Simulation summary

Within HSE06-D3(BJ)//r2SCAN+rVV10, the etch step (*N)3SiF + HF(g) → (*N)2SiF2 + *NH (HF breaking the Si-N back bond) on amorphous Si3N4 with 4.3 NH2 and 4.3 NH per nm² (at the Si that starts bonded to F at 1.61, N at 1.74, N at 1.74 and N at 1.75 Å, whose 1.75 Å bond breaks, 1.16 nm² cell) (remark: one patch of a glass that a learned potential made; one site of one small amorphous model; the surface is metastable, as it has a lower form) is found to have a calculated gap of the thin slab with its surface states (before the step) of 4.51 eV, a highest occupied level of the slab (before the step, relative to vacuum) of -5.37 eV and a lowest unoccupied level of the slab (before the step, relative to vacuum) of -0.86 eV.
The etch step (*O)4Si + HF(g) + HF(g) → (*O)3SiF + *OH + HF(g) (HF breaking the Si-O back bond, with a second HF as the proton's relay) on bare α-quartz SiO2(0001), closed by siloxane bridges (1.44 nm² cell) was studied in HSE06-D3(BJ)//r2SCAN+rVV10 (remark: one edge is a state of the slab's back), where its calculated gap of the thin slab with its surface states (before the step) equals 7.71 eV, its highest occupied level of the slab (before the step, relative to vacuum) equals -9.71 eV, its lowest unoccupied level of the slab (before the step, relative to vacuum) equals -2.00 eV, its calculated gap of the thin slab with its surface states (after the step, with any gaseous product gone) equals 7.43 eV, its highest occupied level of the slab (after the step, with any gaseous product gone, relative to vacuum) equals -9.56 eV and its lowest unoccupied level of the slab (after the step, with any gaseous product gone, relative to vacuum) equals -2.13 eV.
The etch step (*Si)2(*SiH)SiF + HF(g) → (*Si)2SiF2 + *SiH2 (HF breaking the Si-Si dimer bond; doped with As; As in place of a subsurface Si, two bonds from the site) on H-Si(100) surface (2×1, 1 H on each dimer atom) (1.18 nm² cell) was studied in r2SCAN+rVV10 (remark: a state is metallic, and so sensitive to the k-mesh; for very heavy doping, and the dopant's effect is uncertain by about 0.1 eV; its k-points omit Γ, so the gap may be too wide), where its calculated gap of the thin slab with its surface states (with the products adsorbed) equals 0.00 eV.